| compound | symmetry | system | theory | remark | result |
|---|---|---|---|---|---|
| LaGaSc2O6 | R3 | neutral O interstitial, 40-atom cell, from the pure elements | DFT-r2SCAN | doubtful: it includes the strain energy of another functional's geometry | E<sub>form</sub> 0.96 eV |
| C3 Ge1 Si4 | P-43m | Sn atom occupying a Si lattice site (SnSi), 1 out of 16 | PBEsol+D3(BJ) | doubtful: it includes the strain energy of another functional's geometry | ΔE<sub>sub</sub> 1.44 eV |
| β-silicon nitride | P6<sub>3</sub>/m | (0001) surface, film thickness 4.4 Å | HSE06@PBE | - | ionization potential (IP) 6.74 eV |
| B2 VMn | - | neutral vacant vanadium site (Va<sub>V</sub>), 32-atom host supercell | PW91 | doubtful: the average over energy may be far from the value at the Fermi level itself, and can even change the other way | electronic density of states near the Fermi level (within about 0.4 eV) 0.653 states/eV per atom |